When a Ru atom (in C14H16Ru; bonded to 10 C, and to Ru of the surface) of reacted Ru(EtCp)2 (split into C14H16Ru (on Ru) and 2 × H (on Ru)) on clean Ru(0001) (areal coverage of 0.99 per square nanometer) is calculated with RPBE ΔSCF on r²SCAN+rVV10 geometries (remark: its lab check passed, but had no case like this; other products may be lower; less sure for a transition metal in a compound), the core-level Ru 3d5/2 binding energy (from the Fermi level, calibrated to one measured line) is 280.37 eV and the core-level Ru 3d5/2 binding-energy shift (relative to the substrate's own line) is 0.37 eV.